Simulation summary

The recoil ejection of CuH from the surface of H/Cu(111) at a coverage of 1.5 atoms/nm² (recoil of 4.856 eV along the outward normal given to the entire CuH group with the ligands it shares with neighbours, 9 Cu–Cu and 2 H–Cu surface bonds, Cu 0.96 Å beneath the top atom, cell area 0.66 nm², 0 K, one trajectory) was studied in r2SCAN molecular dynamics, where its Δz(CuH, t = 145.28 fs) equals 3.50 Å and its Δz(CuH, t = 192.39 fs) equals 4.01 Å.